Simulation summary

RuIrPtNiAl₄ (space group #47) by r2SCAN -> bulk elastic modulus 215 GPa
Ta₃Nb₃HgSn (space group #146) by SevenNet-l3i5 (machine-learned potential) -> bulk elastic modulus 175 GPa